Calculated properties

Compound & Symmetry & Case & Method & Remark & Cu 2p core-level binding energy shift relative to substitutional Cu on the Hf site in charge state -3 [eV] \\
\hline
monoclinic HfO2 & P2_1/c & La–Cu defect pair (La(Hf)–Cu(i)), charge 0, atom: Cu with 5 O at 1.96 to 2.49 Å and 3 Hf at 2.50 to 2.79 Å, part of the defect & HSE06 ΔSCF on r2SCAN geometries & such values missed their lab check, which had only other elements & 2.91 \\